First-principles data

* HNEt2 adsorbed on Ir(111), with a quarter layer of O in fcc hollows (2×2), molecularly adsorbed at 0.98 per nm²: rev-vdW-DF2 shortest N-Ir bond length between adsorbate and surface 2.25 angstrom
* SiH3N(CH3)2 on the Si-terminated IrSi(011) surface (axes b < a < c) with a precoverage of 19.1 Ir per nm², surface cell area 1.57 nm²: rev-vdW-DF2 (remark: it may split as it lands) minimum adsorbate–surface N–Ir distance 2.16 angstrom, adsorbate C–N bond length 1.49 angstrom, adsorbate N–Si bond length 1.82 angstrom, d_max(Si-H) within the adsorbate 1.50 angstrom